Computed values

At the r2SCAN+rVV10 level, the etch step ClF3(g) → ClF (near the surface, with no covalent bond to it) + F (on 1 As) + F (on 1 In) (ClF3 breaking its Cl-F bond) on pristine In0.5Ga0.5As(110) (in-plane cell area of 1.46 nm²) (remark: a lower product lies off this path; the alloy is an ordered stand-in; charges from the smooth valence density) shows a net charge of the gas-derived atoms from Bader analysis of the adsorbed product state of -1.47 e.